Compound	System	Method	Length of the new Si-O bond in the product [Å]	Length of the new H-O bond in the product [Å]
α-cristobalite SiO2(101) with 4.9 single silanols per nm²	reaction O-SiH3* + O3 → O-SiH2(OOOH)* (oxidant's insertion; following O-H* + SiH3(NiPr2) → O-SiH3* + HNiPr2; the grafted Si is bonded to one O of the surface), 1.63 nm² cell	r2SCAN+rVV10	1.67	0.98